crystal; space group; theory; G-modulus [GPa]; Young's modulus E [GPa]; experiment
tetragonal Hf6Ge7Se7; I4/mmm; r²SCAN; 61; 152; -
monoclinic Zr3Mg2N5; C2/m; r²SCAN; 157; 379; -
cubic germanium dioxide; Ia-3; r²SCAN; 38; 80; "GeO2 (amorphous): Young's modulus 43 GPa; GeO2 (tetragonal, P42/mnm): shear modulus 150 GPa"
monoclinic PbPd6Mn3; C2/m; r²SCAN; 54; 143; -